r2SCAN+rVV10 gives Al0.67Sc0.33N (wurtzite), Mg content 8.33% and Si content 8.33% of cation sites (0 GPa, one Al24Sc16Si4Mg4N48 quasirandom supercell, spatially uniform +P to −P switching through P6_3/mmc) (remark: this method missed its lab check; real films switch at far lower fields) an intrinsic Ec from the steepest slope of the path (forward) of 11.4 MV/cm and a homogeneous-switching coercive field from the path's steepest slope, backward of 12.5 MV/cm.